{"compound": "hexagonal YRuGa", "space_group": "P-6m2, hexagonal", "system": "neutral vacancy on the ruthenium sublattice (V_Ru), 36-atom host supercell, chemical potentials taken from the elemental phases", "method": "DFT (PBEsol)", "formation energy [eV]": 0.89}
{"compound": "rhombohedral Sc8As3Te3Se", "space_group": "R-3m, rhombohedral", "system": "neutral hydrogen at an interstitial site (H_i), 30-atom host supercell, chemical potentials taken from the elemental phases", "method": "HSE06 hybrid DFT", "remark": "doubtful: it includes the strain energy of another functional's geometry", "formation energy [eV]": -0.56}
{"compound": "hexagonal CaCu2Ge", "space_group": "P6_3/mmc, hexagonal", "system": "neutral copper interstitial (Cu_i), 32-atom host supercell, chemical potentials taken from the elemental phases", "method": "PET-OMat-S (machine-learned potential)", "formation energy [eV]": 0.27}
{"compound": "monoclinic CsAsH", "space_group": "C2/m, monoclinic", "system": "neutral vacancy on the hydrogen sublattice (V_H), 54-atom host supercell, chemical potentials taken from the elemental phases", "method": "DFT (PBEsol)", "formation energy [eV]": 0.53}
{"compound": "GeSiC3", "space_group": "Cm", "system": "neutral Ge vacancy (site 2 of 2), 50-atom cell, from the pure elements", "method": "r2SCAN meta-GGA", "formation energy [eV]": 0.20}
{"compound": "triclinic Pt4NiCuAl9", "space_group": "P1, triclinic", "system": "neutral vacancy on the aluminum sublattice (V_Al) (site 5 of 9), 45-atom host supercell, chemical potentials taken from the elemental phases", "method": "r²SCAN-L", "remark": "doubtful: it includes the strain energy of another functional's geometry", "formation energy [eV]": 2.17}
{"compound": "hexagonal NbW4MoC6", "space_group": "P-6m2, hexagonal", "system": "neutral vacancy on the tungsten sublattice (V_W) (site 2 of 2), 48-atom host supercell, chemical potentials taken from the elemental phases", "method": "SG4", "remark": "doubtful: it includes the strain energy of another functional's geometry", "formation energy [eV]": 6.53}
{"compound": "Ba2Pd3AuSn4", "space_group": "P-4m2", "system": "neutral Pd interstitial, 30-atom cell, from the pure elements", "method": "r2SCAN meta-GGA", "formation energy [eV]": 0.28}
{"compound": "K3AlO3", "space_group": "C2/m", "system": "neutral Al vacancy, 28-atom cell, from the pure elements", "method": "SevenNet-0 (machine-learned potential)", "formation energy [eV]": 10.57}
{"compound": "tetragonal ZrMnPt2", "space_group": "P4/mmm, tetragonal", "system": "neutral platinum-on-zirconium antisite defect (Pt_Zr), 32-atom host supercell, chemical potentials taken from the elemental phases", "method": "SOGGA", "remark": "doubtful: it includes the strain energy of another functional's geometry", "formation energy [eV]": 2.11}
{"compound": "Mg3TiTa3N8", "space_group": "R-3m", "system": "neutral Ta-on-Mg antisite, 30-atom cell, from the pure elements", "method": "DFT-LDA", "remark": "doubtful: it includes the strain energy of another functional's geometry", "formation energy [eV]": -0.99}
{"compound": "La2Ir4SbAs3", "space_group": "P-4m2", "system": "neutral Ir vacancy (site 2 of 3), 30-atom cell, from the pure elements", "method": "PET-OMat-S (machine-learned potential)", "formation energy [eV]": 0.32}